DFT results

crystal  symmetry  case  theory  remark  result
BiIn2Te3  Immm  (001) surface  r²SCAN+rVV10  -  work function φ 4.5 eV
ScGaS<sub>3</sub>  Cmc2<sub>1</sub>, No. 36  -  HSE06+D3  -  calculated min. direct gap 2.62 eV; density 3.35 g cm⁻³; formation energy with respect to competing phases 16 meV/atom
BaGaBi<sub>2</sub>  Cmcm, No. 63  -  r2SCAN  -  density 7.43 g cm⁻³; formation energy with respect to competing phases 115 meV/atom; crystal binding energy relative to isolated atoms 2.88 eV atom⁻¹; density of states at the Fermi level 0.59 per eV per atom
TaRuP  Pnma  -  Eliashberg theory (on r²SCAN's linear response, with PBEsol's spin-orbit correction)  -  linear specific heat coefficient γ<sub>el</sub> (r2SCAN, incl. any SOC correction) 1.79 mJ/(mol K²); anisotropic Eliashberg T<sub>c</sub> (r2SCAN, with any spin-orbit correction) 0.0 K; r2SCAN e-ph coupling parameter λ (incl. SOC correction, if any) 0.25; isotropic Eliashberg T<sub>c</sub> (r2SCAN, SOC-corrected where applicable) 0.0 K; λ⟨ω²⟩ 148 meV²; logarithmic average phonon frequency ω<sub>log</sub> in r2SCAN, including any spin-orbit correction 18.7 meV
cubic Rb<sub>2</sub>GeF<sub>6</sub>  -  (110) slab  r2SCAN  -  specific surface energy 0.2 J/m2
RbSc<sub>3</sub>Te<sub>4</sub>  P6<sub>3</sub>/mmc, No. 194  (0001) slab  r²SCAN+rVV10  -  specific surface energy 0.5 J/m2
Na<sub>3</sub>InO<sub>3</sub>  P-1, No. 2  -  TASK  -  calculated E<sub>g</sub> 3.4 eV
Tb2Ni2Zn  Immm  (011) surface, no spin  r2SCAN  -  work function φ 2.9 eV
LiOH·H<sub>2</sub>O  C2/m, No. 12  -  r2SCAN  -  G-modulus 16.7 GPa; E 43.7 GPa
LiMg3Ga3  Cmcm  wavelength: 633, thickness: 10  r²SCAN, for the best-conducting or the mean polarisation  -  lowest plasmon energy for the electric field along the most conductive direction or averaged over directions 12.76 eV
Ca<sub>3</sub>CdO<sub>4</sub>  Pmmn, No. 59  -  AMSET without the carriers' screening of phonons (r²SCAN's bands fitted to HSE06's, with spin-orbit coupling)  -  hole mobility at 900 K (AMSET) 1 cm²/(V s); AMSET power factor S²σ at optimal hole doping at 900 K 6.1 μW/(cm K²); AMSET thermopower at 900 K for 10¹⁹ cm⁻³ hole doping 583 μV/K; peak p-type ZT at 900 K with an assumed lattice thermal conductivity 0.46; hole drift mobility along the second-best axis at T = 900 K from AMSET 0.0 cm²/(V s); Fröhlich scattering rate for holes in the pristine material at 900 K 757.6 per ps
CuMg<sub>2</sub>V<sub>2</sub>O<sub>8</sub>  P2<sub>1</sub>/c, No. 14  temperature: 300  HSE06  -  four-phonon scattering fraction for heat-carrying phonons at 300 K (BTE, HSE06) 6.9 %; phonon mean free path at which the normalized cumulative κ<sub>L</sub> reaches 0.5 (BTE with HSE06, T = 300 K) 48.9 nm
Ti<sub>5</sub>Be<sub>3</sub>  P4/mmm, No. 123  (110) slab  r2SCAN  -  specific surface energy 2.3 J/m2
PuFeAl  P-62m, No. 189  -  r2SCAN  the magnetic order is undecided  largest atom-resolved magnetic moment 4.91 Bohr magnetons; spontaneous magnetization 0.70 T; abs((N_↑ − N_↓)/(N_↑ + N_↓)) at E<sub>F</sub> 51 %
InGeO<sub>2</sub>  R-3m, No. 166  -  r2SCAN  -  magnetization M 0.0 μ_B/atom
Y<sub>5</sub>ZnTe<sub>4</sub>  I4/m, No. 87  -  r2SCAN  -  formation energy from the elements -1.3 eV atom⁻¹
BaV<sub>2</sub>O<sub>6</sub>  C222, No. 21  -  DD-RSH-CAM with spin-orbit coupling  -  calculated difference between the lowest direct and fundamental band gaps (E<sub>dir</sub> − E<sub>g</sub>) in DD-RSH-CAM 0.06 eV
Cd<sub>4</sub>BeS<sub>5</sub>  I-4, No. 82  (310) slab  r2SCAN  -  specific surface energy 0.6 J/m2
Bi<sub>4</sub>MgO<sub>9</sub>  P2/c, No. 13  -  r2SCAN  -  ε<sub>∞</sub> (r2SCAN) 5.72
Y<sub>2</sub>GaP  Cmcm, No. 63  temperature: 300  Boltzmann equation in PET-MAD, on a structure that the potential relaxed and DFT didn't  without scattering by electrons; metallic, and in good metals electrons carry most of the heat; the lattice part leaves out scattering by electrons, so may be too high  BTE-calculated LTC along the b axis at 300 K using a machine-learning force field (MLFF) 3.67 W/mK; lattice thermal conductivity along the c axis at 300 K (BTE, MLIP) 10.81 W/mK
BeAl<sub>2</sub>Te<sub>4</sub>  I-4, No. 82  -  r2SCAN  -  G-modulus 25 GPa; E 63 GPa
BaCuSiTe<sub>3</sub>  Pc, No. 7  -  r²SCANh  -  atomic volume 32 Å3/atom
La<sub>2</sub>Ni<sub>3</sub>ZnSi<sub>4</sub>  P-4m2, No. 115  spin-orbit: if heavy  isotropic Eliashberg theory in r²SCAN  -  isotropic Eliashberg T<sub>c</sub> 0.1 K
CoGe<sub>2</sub>  Fm-3m, No. 225  -  r2SCAN  -  r2SCAN resistivity of a square wire of width 8 nm at 300 K, including any spin-orbit correction 29.9 uOhm cm; electron transport relaxation time τ<sub>tr</sub> at 300 K (Drude model, r2SCAN, incl. any SOC correction) 7.9 fs; phonon-limited resistivity at 77 K from the Ziman formula (r2SCAN, including any spin-orbit correction) 2.95 uOhm cm; Drude plasma energy at the r2SCAN level, with any correction for the spin-orbit interaction 5.69 eV; temperature coefficient of the phonon-limited resistivity at 300 K (r2SCAN, with any spin-orbit correction) 0.363 % per K; ρ<sub>max</sub>/ρ<sub>min</sub> over directions (r2SCAN, SOC-corrected where applicable) 1.00
Mg3Rh4Sb  R-3m  (0001) surface  r2SCAN  -  specific surface energy 1.8 J/m2
Y<sub>2</sub>Cu<sub>2</sub>Se  R-3m, No. 166  -  r²SCAN+D4  -  bulk modulus B 82 GPa
ZrCuSn  Pnma  -  LDA  -  spin-fluctuation contribution μ<sub>s</sub> to the electron-electron repulsion 0.08
KSbP2Se6  P21  -  HSE06  -  calculated E<sub>g</sub> 2.6 eV
Mg<sub>3</sub>WO<sub>6</sub>  R-3, No. 148  -  HSE06  -  formation energy from the elements -2.6 eV atom⁻¹
Ti3W  Fm-3m  -  r2SCAN  -  bulk modulus B 153 GPa
CuMg<sub>2</sub>InS<sub>4</sub>  Pmn2<sub>1</sub>, No. 31  -  HSEsol, of the electrons alone, at long wavelengths  -  double refraction 0.055; real part of the refractive index 2.223
Sn<sub>3</sub>MoO<sub>6</sub>  C2/c, No. 15  -  HSE06  -  calculated min. direct gap 2.20 eV